Simulation summary

Calculations on glassy HfScO<sub>x</sub> (Hf:Sc = 59:41) with r²SCAN with HSE06's shift (remark: a learned potential made the glass) yield a calculated Tauc gap of 5.35 eV and a refractive index at 633 nm of 2.101.
With r²SCAN, we obtain for melt-quenched amorphous Cu–Ti–Zr (51 at.% Cu, 36 at.% Ti and 13 at.% Zr) (remark: a learned potential made the glass) a density of 6.752 g/cm³, a mean coordination of 12.1, a mean bond length of 2.769 Å and a formation energy of 0.00105 eV/atom.
With r²SCAN+rVV10, we obtain for glassy indium tin gallium oxide (In<sub>0.64</sub>Sn<sub>0.24</sub>Ga<sub>0.12</sub>O<sub>1.62</sub>) (remark: a learned potential made the glass) a density of 6.658 g/cm³, a Young's modulus of 114 GPa, a mean coordination of the cations of 5.54, a mean bond length of 2.107 Å and a formation energy of -1.80 eV/atom.
With r²SCAN+rVV10, we obtain for amorphous Sr50Zr50 oxide (remark: a learned potential made the glass) a density of 4.847 g/cm³, a Young's modulus of 83.2 GPa, a mean coordination of the cations of 6.13, a mean bond length of 2.344 Å and a formation energy of -3.46 eV/atom.